{"compound": "Pd3Sb2S2", "space_group": "I213", "system": "neutral B interstitial, 28-atom cell, from the pure elements", "method": "DFT-PBEsol", "defect formation energy [eV]": 1.69}
{"compound": "orthorhombic B4 Nb1 Ti2", "space_group": "Immm", "system": "neutral Ti vacancy, 35-atom supercell, elemental reference states", "method": "r2SCAN+rVV10", "defect formation energy [eV]": 5.18}
{"compound": "Hf3S5Te", "space_group": "P31m", "system": "neutral Te-on-S antisite (site 1 of 2), 27-atom cell, from the pure elements", "method": "SevenNet-l3i5 (machine-learned potential)", "remark": "doubtful: it includes the strain energy of another functional's geometry", "defect formation energy [eV]": 1.35}
{"compound": "SrSe2", "space_group": "C2/c", "system": "neutral Sr vacancy, 24-atom cell, Se-rich", "method": "optB88-vdW", "remark": "doubtful: it includes the strain energy of another functional's geometry", "defect formation energy [eV]": 1.78}
{"compound": "monoclinic Bi1 In2 Sb1 Te4", "space_group": "P2/m", "system": "neutral Bi vacancy, 32-atom supercell, elemental reference states", "method": "PBEsol+D3(BJ)", "remark": "doubtful: it includes the strain energy of another functional's geometry", "defect formation energy [eV]": 1.15}
{"compound": "rhombohedral Ge2 Hf1 N8 Si3", "space_group": "R-3m", "system": "neutral N interstitial, 28-atom supercell, elemental reference states", "method": "DFT-PBEsol", "remark": "doubtful: two programs disagree under PBEsol", "defect formation energy [eV]": 2.87}
{"compound": "KSrNb2O6F", "space_group": "Immm", "system": "neutral Nb vacancy, 44-atom cell, from the pure elements", "method": "r2SCAN+rVV10", "defect formation energy [eV]": 13.74}
{"compound": "Au2Ag2SnBi", "space_group": "I4mm", "system": "neutral Sn-on-Bi antisite, 30-atom cell, from the pure elements", "method": "SG4", "remark": "doubtful: it includes the strain energy of another functional's geometry", "defect formation energy [eV]": -0.23}